DFT results

* SrHf₃N₄ (space group P6₃/mmc): DFT (r2SCAN) ε2^inter(3 eV) 2.5, ε2^inter(5 eV) 4.6
* LaRh₂Pt (space group R3̄m): DFT (r2SCAN) ε2^inter(0.5 eV) 68, ε2^inter(0.75 eV) 68, ε2^inter(1 eV) 53, ε2^inter(1.25 eV) 48, ε2^inter(1.5 eV) 42, ε2^inter(2 eV) 26
* MnNi₅Zn₄ (space group P4/mmm): DFT (r2SCAN) ε2^inter(0.5 eV) 51, ε2^inter(0.75 eV) 32, ε2^inter(1 eV) 22, ε2^inter(1.25 eV) 19, ε2^inter(1.5 eV) 19, ε2^inter(2 eV) 14
* sodium thallide (space group Cmcm): DFT (r2SCAN) ε2^inter(0.5 eV) 68, ε2^inter(0.75 eV) 48, ε2^inter(1 eV) 39, ε2^inter(1.25 eV) 22, ε2^inter(1.5 eV) 14, ε2^inter(2 eV) 6.4
* Mg₃Ru₂PdSn₃ (space group P6̄2m): DFT (r2SCAN) ε2^inter(3 eV) 14, ε2^inter(5 eV) 11
* platinum sesquioxide (space group Cmmm): DFT (r2SCAN) ε2^inter(3 eV) 9.5, ε2^inter(5 eV) 4.4
* HfTi2Sn (space group P4/mmm): DFT (r2SCAN) ε2^inter(0.5 eV) 42, ε2^inter(0.75 eV) 39, ε2^inter(1 eV) 35, ε2^inter(1.25 eV) 28, ε2^inter(1.5 eV) 21, ε2^inter(2 eV) 19
* Zr₁₂AgZn₃ (space group P4/mmm): DFT (r2SCAN) ε2^inter(3 eV) 12, ε2^inter(5 eV) 5.8